Simulation summary

Calculations on Ru_In in ordered In0.25Al0.75As (P-43m) (ordered alloy) with r2SCAN yield a dNN(Ru–As) at q = -2 of 2.46 Å and a Δr(Ru) from the lattice site, q = -2 of 0.01 Å.